Calculated properties

Task: estimate the Tersoff (force field) result for the (10-10) facet of GaN (gallium nitride) (5.6 Å thin film).
Answer: surface formation energy 1.88 J/m2